Ga5Sc3 (Cmcm, no. 63) by r2SCAN → nearest neighbours (Ga–Ga) 2.61 Å, nearest neighbours (Sc–Ga) 2.72 Å